r2SCAN predicts that Ni3Cd2Sn in Cm, #8 has a density of 8.39 g/cm³, an energy above competing phases of 62 meV/atom, a cohesive energy of 3.27 eV/atom and a states at Fermi level of 0.41 per eV per atom.
r2SCAN gives MoNiP in P-62m a density of 8.47 g/cm³, an energy above competing phases of -43 meV/atom, a cohesive energy of 5.14 eV/atom and a states at Fermi level of 0.79 per eV per atom. Experimentally, it has a density of 8.26 g/cm³ (ordered Fe2P (C22) type, measured density).
r2SCAN predicts that PdAl2 in Fm-3m, #225 has a density of 5.18 g/cm³, an energy above competing phases of 39 meV/atom, a cohesive energy of 4.39 eV/atom and a states at Fermi level of 0.37 per eV per atom.
r2SCAN gives LiIn14RuO24 in P-1, #2 a density of 6.74 g/cm³, an energy above competing phases of 41 meV/atom and a cohesive energy of 4.50 eV/atom.
r2SCAN predicts that TaNiPd in P4/nmm, #129 has a density of 13.31 g/cm³, an energy above competing phases of 22 meV/atom, a cohesive energy of 5.94 eV/atom and a states at Fermi level of 0.39 per eV per atom.
r2SCAN predicts that CsUO3 in Pm-3m, #221 has a density of 8.24 g/cm³, an energy above competing phases of -12 meV/atom and a cohesive energy of 6.04 eV/atom.
r2SCAN predicts that Bi2OF4 in Cmcm, #63 has a density of 8.17 g/cm³, an energy above competing phases of 71 meV/atom and a cohesive energy of 3.83 eV/atom.
r2SCAN gives NaSn2F9 in P-3c1, #165 a density of 4.12 g/cm³, an energy above competing phases of -8 meV/atom and a cohesive energy of 4.04 eV/atom.
r2SCAN gives PdHf15O32 in P1 a density of 9.90 g/cm³, an energy above competing phases of 20 meV/atom and a cohesive energy of 7.54 eV/atom.
r2SCAN gives Nb2Mn2FeAl in Cmcm a density of 7.41 g/cm³, an energy above competing phases of 23 meV/atom, a cohesive energy of 4.77 eV/atom and a states at Fermi level of 0.76 per eV per atom.
r²SCAN+rVV10 gives Pr2TeSe2 in I-42d, #122 a density of 6.52 g/cm³.
r²SCAN+U+rVV10 predicts that Na2FeO4 in Cmcm has a density of 3.00 g/cm³ and an energy above competing phases of 143 meV/atom.
r2SCAN predicts that Fe5Te4 in I4/m, #87 has a density of 7.22 g/cm³, an energy above competing phases of 51 meV/atom, a cohesive energy of 3.67 eV/atom and a states at Fermi level of 0.37 per eV per atom.
r2SCAN gives Zr6AlN in R-3, #148 a density of 6.10 g/cm³, an energy above competing phases of 96 meV/atom, a cohesive energy of 5.90 eV/atom and a states at Fermi level of 0.87 per eV per atom.
r2SCAN predicts that Mn7Co16OsSi8 in Fm-3m, #225 has a density of 8.18 g/cm³, an energy above competing phases of 23 meV/atom, a cohesive energy of 4.91 eV/atom and a states at Fermi level of 0.26 per eV per atom.
r²SCAN+rVV10 gives Cs3BiO4 in Pnma a density of 5.39 g/cm³, an energy above competing phases of 19 meV/atom and a cohesive energy of 3.46 eV/atom.
r2SCAN gives Tm3AlO6 in Cmc2_1, #36 a density of 8.46 g/cm³ and an energy above competing phases of 24 meV/atom.
r2SCAN predicts that Pb2InTe2I in Cmcm, #63 has a density of 6.95 g/cm³, an energy above competing phases of 52 meV/atom and a cohesive energy of 2.78 eV/atom.
r2SCAN gives MnAlAs2 in P3m1, #156 a density of 4.61 g/cm³, a cohesive energy of 3.47 eV/atom and a states at Fermi level of 0.247 per eV per atom.
r2SCAN predicts that Sr7EuMg8O16 in Pm, #6 has a density of 4.78 g/cm³, an energy above competing phases of 92 meV/atom and a cohesive energy of 5.19 eV/atom.
r2SCAN predicts that K2In2Se3 in C2/c, #15 (no spin) has a density of 3.71 g/cm³ and a cohesive energy of 3.02 eV/atom.
r2SCAN gives LiMg6V6O13 in R-3, #148 a density of 4.51 g/cm³ and a cohesive energy of 5.57 eV/atom.
r2SCAN gives Na2SiO3 in Cc a density of 2.72 g/cm³, an energy above competing phases of 53 meV/atom and a cohesive energy of 5.06 eV/atom. Measurements on Na2SiO3 (Cmc21) find a density of 2.614 g/cm³.
r2SCAN gives Rb3MgAu10 in P2/m, #10 a density of 11.12 g/cm³, a cohesive energy of 3.00 eV/atom and a states at Fermi level of 0.24 per eV per atom.
r2SCAN predicts that Zr4In2GaN2 in P3m1, #156 has a density of 7.13 g/cm³, an energy above competing phases of 71 meV/atom, a cohesive energy of 5.53 eV/atom and a states at Fermi level of 0.35 per eV per atom.
r2SCAN predicts that ThPaN2 in P4/mmm, #123 has a density of 12.62 g/cm³, an energy above competing phases of 43 meV/atom, a cohesive energy of 7.19 eV/atom and a states at Fermi level of 0.48 per eV per atom.
r2SCAN predicts that ScTaN2 in P6_3/mmc, #194 has a density of 9.83 g/cm³, an energy above competing phases of -77 meV/atom, a cohesive energy of 7.26 eV/atom and a states at Fermi level of 0.01 per eV per atom.
r2SCAN predicts that Cs3Lu3HfO8 in P6_3/m, #176 has a density of 7.40 g/cm³, an energy above competing phases of 35 meV/atom and a cohesive energy of 6.04 eV/atom.
r²SCAN+rVV10 predicts that NaOH in P2_1/m, #11 has a density of 2.28 g/cm³ and a cohesive energy of 3.57 eV/atom. When NaOH (Cmcm) is measured, the density is 2.03 g/cm³ and the cohesive energy is 999.75 kJ/mol (enthalpy of atomisation at 298 K).
r2SCAN gives Ca4ReN4 in P-1, #2 a density of 4.85 g/cm³, an energy above competing phases of 76 meV/atom and a cohesive energy of 4.82 eV/atom.
PBEsol predicts that CaLa2O2 in I4/mmm, #139 has a density of 3.95 g/cm³, an energy above competing phases of 148 meV/atom and a states at Fermi level of 0.69 per eV per atom.
r2SCAN predicts that LiCu2PS4 in Pmn2_1, #31 has a density of 3.40 g/cm³, an energy above competing phases of -7 meV/atom and a cohesive energy of 3.69 eV/atom.